{"formula": "gas-phase reaction Rh(EtCp)(CO)2 → Rh(CO)2 + EtCp", "xc": "PBE0-D3(BJ)", "shortest Rh-C distance to the leaving ligand in the reactant [Å]": 2.225, "longest Rh-C distance to the leaving ligand in the reactant [Å]": 2.285, "total Wiberg-Mayer bond order to the leaving ligand": 0.95, "Bader charge on the leaving ligand in the reactant [e]": -0.17, "electronic dissociation energy to unrelaxed fragments [kJ/mol]": 411}
{"formula": "gas-phase reaction Rh(MeCp)(C4H6) → Rh(C4H6) + MeCp", "case": "C4H6: butadiene", "xc": "PBE0-D3(BJ)", "shortest Rh-C distance to the leaving ligand in the reactant [Å]": 2.186, "longest Rh-C distance to the leaving ligand in the reactant [Å]": 2.255, "total Wiberg-Mayer bond order to the leaving ligand": 1.18, "Bader charge on the leaving ligand in the reactant [e]": -0.22, "electronic dissociation energy to unrelaxed fragments [kJ/mol]": 476}